Computed values

compound & space group & system & theory & result \\
\hline
MnCoGeSi & P21 & +2% biaxial strain in the (001) plane & GGA-PBEsol & electronic DOS in a window of about ±0.2 eV centered on the Fermi energy 0.812 states/eV per atom; spin polarization P close to the Fermi level -29.20 % \\
ordered PdSe₁.₅S₀.₅ & P2₁ & - & rev-vdW-DF2 & cell length a 5.885 Å; lattice parameter b 5.788 Å; c 7.263 Å; ρ 6.468 g/cm³; average nearest-neighbor distance 2.373 Å; cell angle beta (conventional cell) 90.74 degrees \\
SnPb₂CGe₂ & I4̄m2 & - & DFT-LDA & electronic DOS in a window of about ±0.2 eV centered on the Fermi energy 0.288 states/eV per atom \\
YInAlGaO6 & R3 & +1% biaxial strain in the (0001) plane & GGA-PBEsol & elastic strain energy 2.740 meV per atom; mean in-plane normal stress in the tension-positive convention 4.105 GPa \\